Computed values

At the r²SCAN+rVV10 level, the (100) surface plane of orthorhombic Ba2ZrO3 (space group Immm, #71) shows a work function φ of 2.6 eV. At the DFT-r2SCAN level, the (11-20) surface of Zr2Fe3Si (space group P63/mmc) shows a work function φ of 4.0 eV. According to DFT (LDA), the (111) surface plane of tetragonal NaLaPb2 (space group P4/mmm, #123) has a work function φ of 3.5 eV. At the r²SCAN+rVV10 level, the (110) surface of Ba3BiO (space group Pm-3m) shows a work function φ of 2.6 eV.